We ran HSE06+rVV10 on r2SCAN+rVV10 geometries on lone calcium atom on a free-standing one-layer InSe membrane with one missing Se atom in the top face (where the adatom comes to rest from above, 2D periodic sheet model with 63 atoms) and found that its highest filled level relative to the vacuum (on the atom's side) is -4.69 eV and its lowest empty level relative to the vacuum (on the atom's side) is -3.36 eV. When one Ca adatom on free-standing monolayer h-BN with a Stone-Wales defect (where the adatom comes to rest from above, 2D periodic sheet model with 72 atoms) is calculated with r2SCAN+rVV10 (remark: the atom heals the defect), the highest filled level relative to the vacuum (on the atom's side) is -3.30 eV and the lowest empty level relative to the vacuum (on the atom's side) is -2.45 eV. When one Li atom adsorbed on 6% biaxially tensile-strained free-standing pristine monolayer 1H-MoS2 (adsorption site, 81-atom periodic sheet) is calculated with HSE06+rVV10 on r2SCAN+rVV10 geometries (remark: the spin state depends on the k-mesh), the highest filled level relative to the vacuum (on the atom's side) is -5.28 eV and the lowest empty level relative to the vacuum (on the atom's side) is -4.83 eV. When one niobium atom on an unsupported 1T-phase SnS2 monolayer with one sulfur vacancy on the upper side (where the adatom comes to rest from above, 2D periodic sheet model with 47 atoms) is calculated with r2SCAN+rVV10, the highest filled level relative to the vacuum (on the atom's side) is -5.75 eV and the lowest empty level relative to the vacuum (on the atom's side) is -5.09 eV. We ran HSE06+rVV10 on r2SCAN+rVV10 geometries on one Sr atom on free-standing monolayer 1H-MoS2 with O in place of both S atoms of one column (where it lands, in a periodic sheet of 81 atoms) (remark: the spin state depends on the k-mesh) and found that its highest filled level relative to the vacuum (on the atom's side) is -3.56 eV and its lowest empty level relative to the vacuum (on the atom's side) is -3.09 eV.